Simulation summary

Calculations on conduction-band electrons in Sr6ScGa(BO3)6 [R-3] with r2SCAN + SOC (remark: The electrons are so heavy that they may hop rather than move in bands, which the calculation assumes) yield a Seebeck coefficient at 600 K (doping 1e+18 per cm³) of -806 μV/K, a Seebeck coefficient at 600 K (doping 1e+19 per cm³) of -608 μV/K, a Seebeck coefficient at 600 K (doping 1e+20 per cm³) of -409 μV/K and a Seebeck coefficient at 600 K (doping 1e+21 per cm³) of -205 μV/K.
Calculations on conduction-band electrons in SrNb2O4 (strontium niobium oxide) [Pbcm] with r2SCAN + SOC yield a Seebeck coefficient at 600 K (doping 1e+18 per cm³) of -694 μV/K, a Seebeck coefficient at 600 K (doping 1e+19 per cm³) of -496 μV/K, a Seebeck coefficient at 600 K (doping 1e+20 per cm³) of -298 μV/K and a Seebeck coefficient at 600 K (doping 1e+21 per cm³) of -105 μV/K.
With r2SCAN + SOC, we obtain for holes in D022 niobium trialuminide (remark: The undoped crystal's own electrons and holes change the coefficient by 10 μV/K or more up to 10²¹ per cm³ at 300 K, up to 10²¹ at 600 K and up to 10²¹ at 900 K, and the second set's often at heavier doping and lower temperature too. Those values hang on the overlap, and on giving electrons and holes the same relaxation time. HSE06 gives these bands no gap) a Seebeck coefficient at 600 K (doping 1e+18 per cm³) of 14 μV/K, a Seebeck coefficient at 600 K (doping 1e+19 per cm³) of 14 μV/K, a Seebeck coefficient at 600 K (doping 1e+20 per cm³) of 18 μV/K and a Seebeck coefficient at 600 K (doping 1e+21 per cm³) of 47 μV/K.
With HSE06 + SOC, we obtain for conduction-band electrons in SrSi6N8 [Imm2] a Seebeck coefficient at 600 K (doping 1e+18 per cm³) of -639 μV/K, a Seebeck coefficient at 600 K (doping 1e+19 per cm³) of -441 μV/K, a Seebeck coefficient at 600 K (doping 1e+20 per cm³) of -245 μV/K and a Seebeck coefficient at 600 K (doping 1e+21 per cm³) of -78 μV/K.
Calculations on electrons in ThNCl [P4/nmm] with HSE06 + SOC yield a Seebeck coefficient at 600 K (doping 1e+18 per cm³) of -521 μV/K, a Seebeck coefficient at 600 K (doping 1e+19 per cm³) of -325 μV/K and a Seebeck coefficient at 600 K (doping 1e+20 per cm³) of -145 μV/K.
With HSE06 + SOC, we obtain for conduction-band electrons in gallium orthoniobate [Pnc2] a Seebeck coefficient at 600 K (doping 1e+18 per cm³) of -842 μV/K, a Seebeck coefficient at 600 K (doping 1e+19 per cm³) of -644 μV/K, a Seebeck coefficient at 600 K (doping 1e+20 per cm³) of -446 μV/K and a Seebeck coefficient at 600 K (doping 1e+21 per cm³) of -249 μV/K.
Calculations on holes in CuH10C10P2O2I [C2] with HSE06 + SOC yield a Seebeck coefficient at 600 K (doping 1e+18 per cm³) of 660 μV/K, a Seebeck coefficient at 600 K (doping 1e+19 per cm³) of 461 μV/K, a Seebeck coefficient at 600 K (doping 1e+20 per cm³) of 260 μV/K and a Seebeck coefficient at 600 K (doping 1e+21 per cm³) of 41 μV/K.
Calculations on conduction-band electrons in AuAlTe2 (gold aluminum telluride) [Ibam] with HSE06 + SOC yield a Seebeck coefficient at 600 K (doping 1e+18 per cm³) of -402 μV/K, a Seebeck coefficient at 600 K (doping 1e+19 per cm³) of -212 μV/K and a Seebeck coefficient at 600 K (doping 1e+20 per cm³) of -72 μV/K.